Computed values

r2SCAN gives Zn5Ge in Cmmm a nearest-neighbour Zn–Zn distance of 2.70 Å and a shortest Zn–Ge bond length of 2.77 Å. r2SCAN predicts that Sc3NbCo8 in R3m has a magnetic moment on the niobium atom of -0.51 Bohr magnetons. r2SCAN gives Tb6Ni2Ga in Immm a number of electrons in occupied 5d states per Tb atom of 2.1, a mean energy of the filled terbium 5d states measured from the Fermi level of -1.60 eV, a number of electrons in occupied 3d states per Ni atom of 8.8, a mean energy of the filled nickel 3d states measured from the Fermi level of -2.12 eV, a number of electrons in occupied 4s states per Ga atom of 1.2 and a mean energy of the filled gallium 4s states measured from the Fermi level of -6.25 eV. r2SCAN predicts that Sc2Ni2Al in C2/c has a partial DOS of Sc 3d states at E_F per eV and Sc atom of 0.77, a partial DOS of Ni 3d states at E_F per eV and Ni atom of 0.36 and a partial DOS of Al 3p states at E_F per eV and Al atom of 0.59.